Computed values

Fe$_{2}$Ni$_{3}$ZnO$_{8}$ [Cm] (temperature: 800) was studied in PET-OMat, where its thermal expansion anisotropy (α$_{max}$ − α$_{min}$ along the cell axes) from 300 K to 800 K in MD with a universal potential equals 1.4 ×10⁻⁶ K⁻¹.